Calculated properties

| Compound | Space group | Method | Result |
|---|---|---|---|
| PtAg5 | P-3m1, No. 164 | MACE-MPA-0 (machine-learned potential) | formation energy 0.0 eV atom⁻¹ |
| Mg5Zn2O7 | C2/m, No. 12 | PBEsol | S-wave velocity of the polycrystalline material 4.805 km/s; Debye temperature derived from elastic moduli 750.0 K |
| MgZn2O3 | C222, No. 21 | AM05 | formation energy -1.8 eV atom⁻¹ |
| elpasolite cesium sodium yttrium fluoride | - | PBE | calculated Eg (direct) 6.887 eV |